Simulation summary

compound, space group, method, result
Cs3Rb4KCl8, R-3m, r2SCAN+rVV10, electron DOS effective mass 0.43 m_e; effective density of states in the conduction band at 300 K 7.1e+18 cm^-3; CB1–CB2 separation 0.55 eV; m_h 5.3 m_e; valence band DOS mass 13 m_e; hole effective density of states (Nv) at 300 K 1.2e+21 cm^-3
monoclinic AgCaCl4Cs, #11, r2SCAN+rVV10, electron DOS effective mass 0.48 m_e; effective density of states in the conduction band at 300 K 8.3e+18 cm^-3; CB1–CB2 separation 1.29 eV; m_h 3.2 m_e; valence band DOS mass 6.9 m_e; hole effective density of states (Nv) at 300 K 4.5e+20 cm^-3
monoclinic C16H13FN2O6, #4, r2SCAN+rVV10, electron DOS effective mass 17 m_e; effective density of states in the conduction band at 300 K 1.7e+21 cm^-3; CB1–CB2 separation 0.00 eV; valence band DOS mass 21 m_e; hole effective density of states (Nv) at 300 K 2.5e+21 cm^-3; energy separation between the two highest valence bands 0.00 eV
monoclinic F3GaH9N3, #14, r2SCAN+rVV10, electron DOS effective mass 0.49 m_e; effective density of states in the conduction band at 300 K 8.7e+18 cm^-3; CB1–CB2 separation 2.10 eV; m_h 20 m_e; valence band DOS mass 18 m_e; hole effective density of states (Nv) at 300 K 1.9e+21 cm^-3
orthorhombic InO6RbSe2, #62, r2SCAN, electron DOS effective mass 0.51 m_e; effective density of states in the conduction band at 300 K 9.1e+18 cm^-3; CB1–CB2 separation 0.52 eV; m_h 5.6 m_e; valence band DOS mass 5.8 m_e; hole effective density of states (Nv) at 300 K 3.5e+20 cm^-3
monoclinic C13H14ClN3O2, #4, r2SCAN+rVV10, electron DOS effective mass 8.0 m_e; effective density of states in the conduction band at 300 K 5.6e+20 cm^-3; CB1–CB2 separation 0.00 eV; m_h 10 m_e; valence band DOS mass 7.6 m_e; hole effective density of states (Nv) at 300 K 5.3e+20 cm^-3
tetragonal Cl2Cs, #139, r2SCAN+rVV10, electron DOS effective mass 4.8 m_e; effective density of states in the conduction band at 300 K 2.7e+20 cm^-3; CB1–CB2 separation 2.46 eV; m_h 1.4 m_e; valence band DOS mass 5.5 m_e; hole effective density of states (Nv) at 300 K 3.2e+20 cm^-3
Cs2TlVSe4, I-42m, r2SCAN+rVV10, electron DOS effective mass 1.6 m_e; effective density of states in the conduction band at 300 K 5.1e+19 cm^-3; CB1–CB2 separation 0.43 eV; m_h 1.6 m_e; valence band DOS mass 7.9 m_e; hole effective density of states (Nv) at 300 K 5.5e+20 cm^-3
trigonal AcInO6Te, #163, r2SCAN, electron DOS effective mass 0.41 m_e; effective density of states in the conduction band at 300 K 6.6e+18 cm^-3; CB1–CB2 separation 1.01 eV; m_h 4.4 m_e; valence band DOS mass 13 m_e; hole effective density of states (Nv) at 300 K 1.1e+21 cm^-3
CaTm2S4, Pnma, r2SCAN, electron DOS effective mass 0.55 m_e; effective density of states in the conduction band at 300 K 1e+19 cm^-3; CB1–CB2 separation 0.28 eV; m_h 0.80 m_e; valence band DOS mass 1.3 m_e; hole effective density of states (Nv) at 300 K 3.7e+19 cm^-3
rhombohedral CuK5Sb2, #166, r2SCAN+rVV10, electron DOS effective mass 0.23 m_e; effective density of states in the conduction band at 300 K 2.7e+18 cm^-3; CB1–CB2 separation 1.37 eV; m_h 3.1 m_e; valence band DOS mass 6.5 m_e; hole effective density of states (Nv) at 300 K 4.2e+20 cm^-3
orthorhombic F4GaLi, #65, r2SCAN, electron DOS effective mass 0.64 m_e; effective density of states in the conduction band at 300 K 1.3e+19 cm^-3; CB1–CB2 separation 4.38 eV; m_h 4.0 m_e; valence band DOS mass 3.7 m_e; hole effective density of states (Nv) at 300 K 1.8e+20 cm^-3
trigonal CsF6GeK, #149, r2SCAN, electron DOS effective mass 0.61 m_e; effective density of states in the conduction band at 300 K 1.2e+19 cm^-3; CB1–CB2 separation 2.41 eV; valence band DOS mass 22 m_e; hole effective density of states (Nv) at 300 K 2.5e+21 cm^-3; energy separation between the two highest valence bands 0.00 eV
K2Sm2IrO7, R-3c, r2SCAN, electron DOS effective mass 5.5 m_e; effective density of states in the conduction band at 300 K 3.2e+20 cm^-3; ΔE to next CB (same spin) 0.00 eV; m_h 11 m_e; valence band DOS mass 13 m_e; hole effective density of states (Nv) at 300 K 1.2e+21 cm^-3
orthorhombic Cu3Te3Y, #58, r2SCAN, electron DOS effective mass 0.64 m_e; effective density of states in the conduction band at 300 K 1.3e+19 cm^-3; CB1–CB2 separation 0.00 eV; m_h 0.39 m_e; valence band DOS mass 0.49 m_e; hole effective density of states (Nv) at 300 K 8.5e+18 cm^-3
monoclinic AgBaLaS3, #12, r2SCAN+rVV10, electron DOS effective mass 0.54 m_e; effective density of states in the conduction band at 300 K 9.9e+18 cm^-3; CB1–CB2 separation 0.47 eV; m_h 0.86 m_e; valence band DOS mass 1.7 m_e; hole effective density of states (Nv) at 300 K 5.6e+19 cm^-3
monoclinic C4H12N2O10P2V2, #14, r2SCAN+U+rVV10, electron DOS effective mass 23 m_e; effective density of states in the conduction band at 300 K 2.7e+21 cm^-3; ΔE to next CB (same spin) 0.00 eV; m_h 10 m_e; in-plane hole mass 6.9 m_e; valence band DOS mass 11 m_e
BaNd2O4, Pnma, r2SCAN, electron DOS effective mass 0.76 m_e; effective density of states in the conduction band at 300 K 1.7e+19 cm^-3; CB1–CB2 separation 0.34 eV; m_h 5.0 m_e; valence band DOS mass 5.1 m_e; hole effective density of states (Nv) at 300 K 2.9e+20 cm^-3
orthorhombic O2SY2, #71, r2SCAN, electron DOS effective mass 0.88 m_e; effective density of states in the conduction band at 300 K 2.1e+19 cm^-3; CB1–CB2 separation 0.70 eV; m_h 1.8 m_e; valence band DOS mass 4.5 m_e; hole effective density of states (Nv) at 300 K 2.4e+20 cm^-3
orthorhombic F5FeK2, #62, r2SCAN+U, electron DOS effective mass 28 m_e; effective density of states in the conduction band at 300 K 3.7e+21 cm^-3; ΔE to next CB (same spin) 0.00 eV; m_h 41 m_e; valence band DOS mass 27 m_e; hole effective density of states (Nv) at 300 K 3.6e+21 cm^-3
C14H10ClN3Pd, C2/c, r2SCAN+rVV10, electron DOS effective mass 10 m_e; effective density of states in the conduction band at 300 K 8.5e+20 cm^-3; CB1–CB2 separation 0.00 eV; m_h 7.2 m_e; valence band DOS mass 8.3 m_e; hole effective density of states (Nv) at 300 K 6e+20 cm^-3
monoclinic C6H12CaCoO12, #15, r2SCAN+U+rVV10, electron DOS effective mass 20 m_e; effective density of states in the conduction band at 300 K 2.3e+21 cm^-3; ΔE to next CB (same spin) 0.18 eV; valence band DOS mass 21 m_e; hole effective density of states (Nv) at 300 K 2.4e+21 cm^-3; valence-band separation E_v1 − E_v2 within the VBM spin channel 0.13 eV
tetragonal AgF4Pt, #140, r2SCAN, electron DOS effective mass 18 m_e; effective density of states in the conduction band at 300 K 1.9e+21 cm^-3; ΔE to next CB (same spin) 0.00 eV; m_h 2.8 m_e; valence band DOS mass 4.9 m_e; hole effective density of states (Nv) at 300 K 2.7e+20 cm^-3
monoclinic Co3LiNa4O8, #12, r2SCAN+U, electron DOS effective mass 3.4 m_e; effective density of states in the conduction band at 300 K 1.5e+20 cm^-3; ΔE to next CB (same spin) 0.00 eV; m_h 5.1 m_e; valence band DOS mass 8.9 m_e; hole effective density of states (Nv) at 300 K 6.7e+20 cm^-3